When oxygen-vacancy–sulfur complex near the interface of an amorphous HfO2 film on amorphous In2O3 (a-HfO2 side of interface 1, d = 1.0 Å) is calculated with HSE06 hybrid DFT (remark: one site in one model; this method missed its lab check), the isotropic S-33 hyperfine coupling of the atom with the most spin (charge state +1) is 85.2 MHz.